First-principles data

formula & symmetry & system & functional & remark & result \\
\hline
low quartz (SiO$_{2}$) & - & arsenic hopping between interstitial positions, path: the lowest for long-range travel along one line, charge -1 & HSE & a rival form or path lies close; depends on the cell's size; not checked against measurements & migration volume (positive if pressure raises the barrier) 1.7 Å3; dE_m/dε for in-plane biaxial strain, (001) plane (ε > 0 in tension) -45 meV/%; min. dE_m/dε over orientations (uniaxial stress ∥ [100], tensile ε > 0) -115 meV/%; maximum strain derivative of the migration barrier over orientations, uniaxial stress along [100] (tensile strain positive) 27 meV/% \\
CuAu-I ordered In$_{0.5}$Ga$_{0.5}$As & - & nickel hopping between interstitial positions, an ordered alloy, path: the lowest for long-range travel, charge 0 & GGA-PBEsol & a rival form or path lies close; not checked against measurements & migration volume (positive if pressure raises the barrier) -1.9 Å3; dE_m/dε for in-plane biaxial strain, (001) plane (ε > 0 in tension) 13 meV/%; lower limit over orientations of the change in hopping barrier per unit tensile strain, uniaxially stressed along [100] of the tetragonal cell -3 meV/%; upper limit over orientations of the change in hopping barrier per unit tensile strain, uniaxially stressed along [100] of the tetragonal cell 15 meV/% \\
sapphire (Al$_{2}$O$_{3}$) & - & aluminum-vacancy-assisted migration of aluminum-site beryllium, path: the lowest for long-range travel within one plane, charge -4 & HSE & the pair may not be bound; a rival form or path lies close; not checked against measurements & migration volume (positive if pressure raises the barrier) 5.6 Å3; dE_m/dε for in-plane biaxial strain, (001) plane (ε > 0 in tension) -72 meV/%; min. dE_m/dε over orientations (uniaxial stress ∥ [100], tensile ε > 0) -60 meV/%; maximum strain derivative of the migration barrier over orientations, uniaxial stress along [100] (tensile strain positive) 35 meV/% \\
rhombohedral LaAlO3 & R-3c & B migration by the interstitial mechanism, path: the lowest for long-range travel within one plane, charge +3 & r²SCAN & rough, as the host's stress is far from linear; a rival form or path lies close; depends on the cell's size; not checked against measurements & migration volume (positive if pressure raises the barrier) 3.9 Å3; dE_m/dε for in-plane biaxial strain, (001) plane (ε > 0 in tension) 125 meV/%; min. dE_m/dε over orientations (uniaxial stress ∥ [100], tensile ε > 0) -67 meV/%; maximum strain derivative of the migration barrier over orientations, uniaxial stress along [100] (tensile strain positive) 179 meV/% \\